compound	space group	system	theory	remark	result
α-cristobalite SiO2(101) with 4.9 Q³ silanols/nm²	-	Si atom (in a molecule with no bond to the surface; bonded to N and 3 C) of intact adsorbed SiMe3(NH2), coverage 0.61 per nm²	r2SCAN+rVV10	-	bond length Si-N 1.77 Å; shortest bond length Si-C 1.86 Å; longest bond length Si-C 1.87 Å; height above the adsorbate-free surface's top heavy atom 2.5 Å
non-polar orthorhombic (Pbcn) Hf0.5Zr0.5O2	-	clamped to the polar phase's (011) plane at +2% biaxial strain, in its own lowest orientation, one quasi-random Hf16Zr16O64 cell	r2SCAN+rVV10	not checked against measurements	energy relative to the polar Pca21 film 106.2 meV per formula unit
beta-gallium oxide	C2/m	Se_O center, threefold (two octahedral Ga neighbors) O site, charge +2, Se relaxed off the site, no free-carrier scattering, 1e20 defects/cm³	PBEsol (partly with r2SCAN force constants) + T-matrix and Boltzmann transport	the same calculation in r2SCAN missed its lab check on dopants that give free carriers; the longest shear waves are probably too slow	mean phonon-defect scattering rate from the mass change alone (1 THz) 0.078 ns⁻¹
B at a subsurface interstitial site of the Ni-terminated δ-phase Ni2Si(100) surface	-	axes b < a < c, 1.9 B atoms/nm², most stable site 2.15 to 4.3 Å deep	rev-vdW-DF2	this method missed its lab check on pure metals; the clean slab may be magnetic; a host atom moved far off its site; metastable, as a structure with a displaced host atom lies lower	absorption energy (B taken from gaseous BH3 minus 3/2 H2, negative if exothermic) 0.57 eV
adsorbate-free bixbyite Y2O3(111)	-	etch step *OH + *OH → *O + H2O(g) (H2O forming from OH and a neighbouring OH; once the site has reacted with 2 HCl), 1.94 nm² cell	r2SCAN+rVV10	not checked against measurements; a better way to the gas may need less; the initial surface may have a lower form; the saddle may be that of another motion	overall barrier (largest rise from any state to a later one, desorption included) 3.52 eV
amorphous indium gallium zinc oxide with an atomic ratio of In:Ga:Zn = 2:1:3	-	Zn atom (neighbours O at 1.95 and 2.05 Å; nearest metal Zn at 2.89 Å; 1.87 Å from the defect) with the most spin in its sphere at an O vacancy holding one H (charge 0; as H on metal; the missing O was bonded to 1 In and 2 Zn; nearest metals Zn at 1.9 Å, In at 2.2 Å, Zn at 2.2 Å, In at 2.8 Å and Zn at 3.1 Å)	HSE06 on r2SCAN geometries	not checked against measurements; a learned potential made the glass; it may ionize in a larger cell; the isotropic part lacks core polarization; this form is never the stable one in HSE06	isotropic ⁶⁷Zn hyperfine coupling 787 MHz; principal ⁶⁷Zn hyperfine value (smallest in size) 777 MHz; principal ⁶⁷Zn hyperfine value (middle in size) 778 MHz; principal ⁶⁷Zn hyperfine value (largest in size) 805 MHz
aqueous oxidation of the Si-H bond of SiH(CH3)2-H (a cluster model of hydrogen-rich SiC or SiCO) by HO2⁻	-	3 further explicit waters, etchant at 1 mol/L, one-step oxidation	r2SCAN-D4/SMD//B3LYP-D4	this method missed its lab check; the change with temperature is unreliable	log10 of the Eyring rate per bond in s⁻¹ (80 °C, 1 mol/L of etchant) 4.3
heavily Cd-doped γ-InSe (R3m), [Cd] = 1.1×10²¹ cm⁻³ (6.25% of In sites)	-	bulk layered crystal, periodic array of neutral dopants, site beside 3 Se and 1 In (in its layer's lower half, along z), at the undoped r2SCAN+rVV10 lattice, site symmetry 3m, no spin-orbit coupling	LAK on r2SCAN+rVV10 geometries	not checked against measurements; another form is close in energy, and other methods may prefer it	Fermi level below the valence band edge (undoped host with as many holes in jellium) 0.461 eV
Co interstitial in a-Nb2O5	-	charge 0, mean over cells	r2SCAN	a learned potential made the glass; charge or spin leaves the guest in some cells	Bader charge of Co (at the start of migration) 0.93 e; net spin moment (at the start of migration) 1 μB; distance from Co to its nearest atom (at the start of migration) 1.97 Å; strain energy of the glass (at the start of migration) 1.16 eV
BN	F-43m	C on B's site next to interstitial H, charge -2, C1 but nearly Cs symmetry, local vibrational mode: the 3rd highest of 3, a bend or wag of H across its bond to C	r2SCAN	-	harmonic wavenumber 1443 cm-1
ordered Hf0.5Zr0.5O2	Pc	(Si_Hf + F_O) complex, polar orthorhombic phase, Hf and Zr in alternate (001) planes, charge +1, at a 3-fold site of O, C1 symmetry, local vibrational mode: the 3rd highest of 3, mostly of atoms other than the defect's Si and F	r2SCAN	its lab check passed, but had no case like this	isotope shift of the harmonic wavenumber (³⁰Si in place of ²⁸Si at the defect's Si) -0.7 cm-1
amorphous GaZnO_x (Ga/Zn = 2/1)	-	Ga atom (neighbours O at 1.81, 1.89, 2.10 and 2.14 Å; H at 1.60 Å; nearest metal Ga at 2.96 Å; 1.6 Å from the defect) at interstitial H (charge -1; as H on metal; nearest metals Ga at 1.6 Å, Zn at 1.8 Å, Ga at 2.9 Å, Ga at 3.2 Å and Zn at 3.2 Å)	r2SCAN	not checked against measurements; a learned potential made the glass; usually not the lowest form at this charge; without the cell's charged background, about 0.2 eV higher per unit of positive charge; with the core hole its sign may differ	initial-state Ga 1s binding-energy shift (relative to its element's mean in the defect-free film) -0.18 eV; initial-state Ga 1s binding-energy shift (relative to the same atom without the defect) -0.30 eV